At the HSE06 with spin-orbit coupling where it matters, at 300 K level, Ga4Al2O9 [No. 12] (carriers: electrons) shows an electron density-of-states effective mass (HSE06) of 0.41 mₑ.